According to HSE06, a H interstitial (H_i) in c-BAs has a minimum H–B interatomic distance in charge state +1 of 1.25 angstrom, a minimum H–B interatomic distance in charge state 0 of 1.20 angstrom and a minimum H–B interatomic distance in charge state -1 of 1.21 angstrom.